Crystal	Case	Method	Remark	O 1s binding energy shift without final-state effects, relative to the O average in the defect-free film [eV]	Change in the atom's initial-state O 1s binding energy on introducing the defect [eV]
amorphous InGaO_x (In/Ga = 1/2)	O atom (bonded to 1 In and 2 Ga; 3.61 Å from the defect) at interstitial H (charge +1; as a hydroxyl; nearest metals Ga at 2.3 Å, Ga at 2.4 Å, In at 2.8 Å, Ga at 3.0 Å and Ga at 3.0 Å)	r²SCAN	not checked against measurements; a learned potential made the glass; without the cell's charged background, about 0.2 eV higher per unit of positive charge; with the core hole its sign may differ	-0.06	0.06